PBE0-D3(BJ)/SMD//B3LYP-D4 predicts that the aqueous cleavage of the Si-N bond of Si(NH2)3-NH2 (a cluster model of silicon nitride) by F⁻ (4 further explicit waters, etchant at 1 mol/L, associative path) (remark: this method missed its lab check; ωB97M-V's Si-N barriers are far below those from measured etch rates) has a Gibbs free energy barrier at 25 °C (largest rise from the reactants or any preceding minimum) of 55.2 kJ mol⁻¹ and a per-bond log10 TST rate (rate in s⁻¹) for 1 M etchant at T = 25 °C of 3.1.